{"formula": "NbTe₂Br₂", "sg": "P1̄", "case": "(001) in-plane biaxial strain of +4.5%, no out-of-plane cell relaxation", "xc": "rVV10", "strain energy per atom [meV/atom]": 32.56, "average in-plane stress (tensile positive) [GPa]": 3.446}